Computed values

Within GGA-PBEsol, SbPbS2 (P6_3/mmc, hexagonal) is found to have a formation energy of -0.1 eV per atom.